Rh (rhodium) in Fm-3m, randomly distributed Ti_Rh substitutional defects, 5.8 per 100 lattice sites, atoms at rest, averaged over directions
functional: PBEsol + Kubo-Greenwood
residual resistivity: 16.0 μΩ cm
residual resistivity per defect concentration: 2.8 μΩ cm per % of sites

amorphous In-Ga-Zn oxide (In:Ga:Zn = 2:3:1), Ga atom (bonded to 5 O; 3.75 Å from the defect) at an O vacancy (charge +2; the missing O was bonded to 1 In and 2 Ga; nearest metals In at 2.0 Å, Ga at 2.3 Å, Ga at 2.5 Å, Ga at 3.5 Å and Ga at 3.7 Å)
functional: LAK on r2SCAN geometries
remark: such values missed their lab check; a learned potential made the glass; includes a lasting rearrangement of the glass
quadrupole coupling C_Q of ⁷¹Ga: 29.4 MHz